Calculations on a shorted capacitor of wurtzite ZnO (0001) between Ta-ended TaC(111) electrodes (8 cation planes thick, rock-salt TaC strained to fit the film, single domain, at the interface that the polarization points away from) with r2SCAN+rVV10 (remark: not checked against measurements; an interface reacted) yield an interface distance d from the film's terminal cations to the electrode's first atomic layer of 2.71 Å, a rumpling of the electrode's first atomic plane of 0.00 Å, a net Bader charge on the half of the electrode adjacent to the interface of 4.40 e/nm², a mean Bader charge q_Bader of the film's outermost O of -1.30 e and a Δz_max of the film's O beyond its outermost cations of 0.65 Å.
With HSE06, we obtain for S_O–Zr_Hf in m-HfO2 (charge -1, spin 1/2, on the O site with 3 Hf at a mean 2.08 Å, about C1 symmetry, nucleus: Hf with 6 O at 2.04 to 2.34 Å and 1 S at 2.37 Å, 4.47 Å from the atom with the most spin) (remark: hardly checked against measurements for such a metal; the isotropic part lacks core polarization) a principal component of A(¹⁷⁷Hf) with the smallest absolute value of 7.59 MHz, an intermediate-magnitude principal value of the ¹⁷⁷Hf hyperfine tensor of 7.76 MHz and a ¹⁷⁷Hf A-tensor eigenvalue of largest magnitude of 8.99 MHz.
With PBE0-D3(BJ) on r2SCAN+rVV10 geometries, we obtain for the reaction Si-O + H2 → Si-H + H-O of one molecule with one Si-O bond in compacted amorphous SiO2 (at the bond with the lowest transition state found) (remark: barely checked against measurements; the glass is a bond-switching model; probably about 0.2 eV too low, to judge by coupled cluster on molecules) a barrier height from the molecule's lowest-energy configuration adjacent to the bond of 1.61 eV.
Calculations on Zn_Ga–V_Ga in monoclinic InGaZnO4 [P2/m] (with its cations ordered, net spin 4 μB at charge +2 and 3 μB at charge +1) with DD-r2SCAN (remark: the same atoms are lower as another defect; such values missed their lab check) yield a vertical photoluminescence energy for electron capture at charge +2 of 2.01 eV and an E_abs for hole photoemission to the valence band from q = +2 (vertical) of 2.07 eV.